According to r2SCAN+rVV10, a surface Co atom (bonded to 9 Co, and to Co of the adsorbate; 0.1 Å below the adsorbate-free surface's top heavy atom; one of 2 alike) beside intact adsorbed CoCp2 on pristine Co(0001) (adsorbed at an areal density of 1.19/nm²) (remark: partly dissociated, with a bond stretched by over 18%; at best metastable, as a reacted form is lower) has a shortest Co–Co bond length of 2.35 Å, an upper end of the Co–Co bond-length range of 2.58 Å and a Co–Co bond length to the adsorbate of 2.30 Å.